Simulation summary

compound & space group & functional & refractive index at long wavelengths & electronic permittivity & refractive index at 589 nm & birefringence at long wavelengths & birefringence at 589 nm & onset of direct absorption at 1 per μm [eV] \\
\hline
caesium platinide (Cs2Pt) & P63/mmc & r2SCAN shifted to the HSE06 gap + spin-orbit coupling & 2.65 & 7.04 & 3.59 & 0.097 & 0.253 & 2.10 \\
F6I2Rb3W & C2/m & r2SCAN+U shifted to the HSE06 gap & 1.55 & 2.39 & 1.58 & 0.037 & 0.040 & 4.75 \\